DFT results

Calculations on CuAu-ordered GaAs0.5Sb0.5 (space group P-4m2, no. 115) with PET-OMAD-S (machine-learned potential) yield an incompressibility of 54 GPa.
Calculations on Li2KSb (space group Fm-3m, no. 225) with PBEsol yield an incompressibility of 26 GPa.